Crystal, Case, Method, d_min(Mg–O) [Å], d_max(Mg–O) [Å], Mg–N bond length to the adsorbate [Å]
bare MgO(100), "surface Mg atom (bonded to 5 O, and to N of the adsorbate; 0.1 Å above the adsorbate-free surface's top heavy atom; one of 3 alike) beside intact adsorbed Hf(NEtMe)4, coverage 0.71 per nm²", r2SCAN+rVV10, 2.06, 2.21, 2.46